orthorhombic BReW (110) surface (space group Fmmm), 6.1 Å thick; DFT-PBE; density of states within about 0.2 eV of the Fermi level: 0.843 states/eV per atom
IrO2 (space group P42/mnm), (001) surface, 4.7 Å film; DFT-PBE; density of states within about 0.2 eV of the Fermi level: 1.068 states/eV per atom
orthorhombic CoMoTi (010) surface (space group Ima2), 11.7 Å thick; DFT (LDA); density of states within about 0.2 eV of the Fermi level: 1.196 states/eV per atom
monoclinic ordered Hf0.5Zr0.5SeTe (space group C2/m); r²SCAN+rVV10; density of states within about 0.2 eV of the Fermi level: 0.137 states/eV per atom
tetragonal ordered Hf0.5Ti0.5C (110) surface (space group P4/mmm), 11.2 Å thick; DFT-PBEsol; density of states within about 0.2 eV of the Fermi level: 0.188 states/eV per atom
tetragonal CuIr2 (101) surface (space group I4/mcm), 5.3 Å thick; DFT-PBE; density of states within about 0.2 eV of the Fermi level: 1.201 states/eV per atom
4H-Ag (0001) surface, 16.9 Å thick; DFT (LDA); density of states within about 0.2 eV of the Fermi level: 0.296 states/eV per atom
rhombohedral NiPd (10-10) surface (space group R-3m), 6.1 Å thick; PW91; density of states within about 0.2 eV of the Fermi level: 1.626 states/eV per atom; spin polarisation near the Fermi level: -71.64 %; largest spin moment on one atom: 0.852 μB